Simulation summary

TASK run on AuAlSe2 (I-42d, #122) finished: directionally averaged hole effective mass (harmonic mean) = 0.492 m_0
DFT (r2SCAN) run on CrPt6In (P4/mmm, #123) finished: near-Fermi-level density of states (DOS, window half-width ≈ 0.4 eV) = 0.884 states/eV per atom, spin polarization around the Fermi energy = 38.25 %, maximum atom-resolved spin moment = 3.098 μB
hybrid DFT (HSE06) run on Ti3AlC (Cmcm, #63), Si on the C site, on 1 of 6 sublattice sites (remark: doubtful: it includes the strain energy of another functional's geometry) finished: substitution energy E_sub = 2.7 eV
DFT (r2SCAN) run on ordered MgGe0.5Si0.5O3 (P2_1/c, #14), neutral Ge vacancy, calculated in a cell of 40 atoms finished: theoretical largest energy gap near the Fermi level = 4.133 eV, theoretical energy gap between occupied and unoccupied states = 0.242 eV
DFT (r2SCAN) run on RbCu2VS4 (Ama2), Cl substituting for S (next to 2 Cu and 1 V), 1 in 16 finished: total magnetic moment per cell = 1 μB, maximum atom-resolved spin moment = 0.942 μB
PET-OMat-S (machine-learned potential) run on Ti4Pd4Zn (I4/mmm, #139), (001) face, slab thickness = 5.7 Å finished: specific surface energy = 1.7 J/m2
PET-OMat-S (machine-learned potential) run on ordered HfTa1.5Nb1.5C4 (C2/m, #12) finished: formation energy per atom = -0.7 eV/atom
DFT (r2SCAN) run on Ca5PdAu4 (P4/mmm, #123), (110) face, slab thickness = 7.5 Å finished: electron work function = 2.9 eV
DFT (LDA) run on CoAl2Si2 (C2/m, #12), (010) face, slab thickness = 5.5 Å finished: near-Fermi-level density of states (DOS, window half-width ≈ 0.2 eV) = 0.427 states/eV per atom
vdW-DF-cx run on L12 ZrPt3 (Pm-3m, #221), (111) face, slab thickness = 9.2 Å finished: theoretical VBM–CBM gap = 0.0 eV
DFT (PBEsol) run on Ba2IrO4 (I4/mmm, #139) finished: near-Fermi-level density of states (DOS, window half-width ≈ 0.2 eV) = 0.512 states/eV per atom
DFT (r2SCAN) run on IrNi2Sb6 (P-31m, #162), Co on the Ni site, on 1 of 6 sublattice sites finished: near-Fermi-level density of states (DOS, window half-width ≈ 0.4 eV) = 0.364 states/eV per atom
PBEsol0 run on Ga5BAs6 (Pm, #6) finished: strong-absorption onset (α = 10 μm⁻¹) = 3.153 eV, reflectance R at λ = 589 nm = 29.02 %, real part of the complex refractive index at 589 nm = 3.335, optical constant k at λ = 589 nm = 0.021, real part of the complex refractive index at 193 nm = 2.411, optical constant k at λ = 193 nm = 3.216
GAM run on Fr2NaAsBr6 (Fm-3m, #225), (110) face, slab thickness = 15.6 Å (remark: doubtful: it includes the strain energy of another functional's geometry) finished: specific surface energy = 0.1 J/m2
MACE-MPA-0 (machine-learned potential) run on Rh2CuGe (Fm-3m, #225), neutral N interstitial defect, relative to the pure elements, supercell of 32 atoms finished: E_form = 2.9 eV
r2SCAN+SOC run on ZrAuCu (P-6m2, #187) finished: theoretical VBM–CBM gap = 0.0 eV